According to HSE06, the (11-20) surface of Mg4Pd3Au (R-3m) (4.5 Å film) has a calculated band gap E_g of 0.0 eV.

At the AM05 level, Bi₂SnZr₆(101̄0) (P6̄2m) (20.0 Å thick layer) shows a mean density of states in a window of roughly ±0.2 eV centred on E_F of 0.751 states/eV per atom.

According to r²SCAN, the (010) surface of TiRu6Al5 (Cmmm) (6.3 Å film) has a ⟨d_NN⟩ of 2.565 Å, a film thickness measured between the outermost atomic centers of 4.193 Å and a shortest interatomic contact of 2.547 Å.

According to r²SCAN, MnWTa₂ (P4/mmm) has a bulk elastic modulus of 252 GPa.

According to r²SCAN, Ni₃Ta (P6₃/mmc) has a lattice parameter a of 5.088 Å, a lattice parameter c of 4.274 Å, a D_calc of 12.37 g/cm3, a ⟨d_NN⟩ of 2.500 Å and a shortest interatomic contact of 2.486 Å.

At the r2SCAN+D3(BJ) level, a neutral Si monovacancy in HfGe₂SiO₈ (Pm) (48-atom supercell, elemental reference states) shows a defect formation enthalpy ΔH_f of 13.9 eV.

According to BEEF-vdW, a Sb atom occupying a Ca lattice site in TaCa₆O₈ (Fm3̄m) (8.33% Sb substitution) has a mean density of states in a window of roughly ±0.4 eV centred on E_F of 0.076 states/eV per atom.

At the r2SCAN+SOC level, a neutral C monovacancy (next to 1 Mo, 3 Ti and 2 W) in Mo₂Ti₃WC₆ (C2/m) (36-atom supercell, elemental reference states) (remark: doubtful: it includes the strain energy of another functional's geometry) shows a defect formation enthalpy ΔH_f of 0.2 eV.

According to r2SCAN+D3(BJ), a neutral vanadium monovacancy (next to 6 S) in V₂W₂S₅Se₃ (P3m1) (periodic cell with 36 atoms) has a mean density of states in a window of roughly ±0.4 eV centred on E_F of 0.169 states/eV per atom and a highest spin moment of any atom of 0.978 μ_B.

According to LDA, the neutral Ba self-interstitial in InBaTeO₆ (P312) (27-atom supercell, elemental reference states) (remark: doubtful: it includes the strain energy of another functional's geometry) has a defect formation enthalpy ΔH_f of -7.5 eV.

At the r2SCAN+SOC level, Rh₅Ti₄Mg(110) (P4/mmm) (8.8 Å thick layer) (remark: doubtful: it includes the strain energy of another functional's geometry) shows an E_surf of 1.7 J/m².

At the HSE12s level, Rh8Pt (I4/mmm) shows a calculated band gap E_g of 0.0 eV.

According to HSE06, the (010) surface of Y6SiTe3S2 (C2/m) (12.2 Å film) has a mean density of states in a window of roughly ±0.2 eV centred on E_F of 0.425 states/eV per atom.

According to SevenNet-0 (machine-learned potential), In₆Ni₃Pd(112̄0) (P3m1) (6.6 Å thick layer) has an E_surf of 0.6 J/m².

According to HSE06, AlGa₂In₂Sb₅(100) (I4̄m2) (6.7 Å thick layer) has an electron affinity χ of 4.5 eV.

At the HSE06 level, a Bi atom occupying a Te lattice site in stannite-type HgCu₂SiTe₄ (1/16 substitution) shows a substitution energy of 1.4 eV.

At the PBEsol+D3(BJ) level, TlPbCsBr₆ (P312) shows an electron effective mass of 1.56 m_e.

At the r²SCAN level, BaCa₂La₃Ge₃Sn₃ (C2) shows a D_calc of 5.572 g/cm3, a ⟨d_NN⟩ of 3.008 Å, a lattice parameter a of 9.838 Å, a b-axis length of 11.65 Å, a lattice parameter c of 6.439 Å and an angle β between the conventional lattice vectors a and c of 102.6 deg.

According to PBEsol, an In atom occupying a Ca lattice site in CrCaF₅ (C2/c) (1/4 substitution) has a calculated largest energy gap near the Fermi level of 0.872 eV and a calculated HOMO-LUMO gap of 0.000 eV.

According to r2SCAN+rVV10, In4Hf2SnO12 (P1) has an onset of the high-absorption region (α ≥ 10/μm) of 4.211 eV, a R at 589 nm of 12.98 %, a n(589 nm) of 2.126, an imaginary part of the refractive index at 589 nm of 0.000, a n(193 nm) of 2.350 and an imaginary part of the refractive index at 193 nm of 0.750.

According to PBEsol, Cd substituting for Ni in FePt2Ni (P4/mmm) (1 in 8) has a mean density of states in a window of roughly ±0.4 eV centred on E_F of 0.942 states/eV per atom, a spin polarization near E_F of -54.91 % and a highest spin moment of any atom of 3.184 μ_B.

According to r2SCAN+rVV10, the neutral Cu self-interstitial in H₂CuFe₂As₂O₁₀ (P1̄) (34-atom supercell, elemental reference states) (remark: not the ground state; doubtful: it includes the strain energy of another functional's geometry) has a defect formation enthalpy ΔH_f of 0.6 eV.

At the r²SCAN level, the (001) surface of TlMnCl3 (Pnma) (7.2 Å film) shows an E_surf of 0.2 J/m².

According to PET-OMat-S (machine-learned potential), NiPt₂Ti₃Ge₃ (P3m1) has a G_Hill of 63.42 GPa, a VRH Young's modulus of 166.2 GPa, an elastic constant C11 of 237.4 GPa, an elastic constant C12 of 106.3 GPa, an elastic constant C13 of 93.80 GPa and an elastic constant C33 of 253.5 GPa.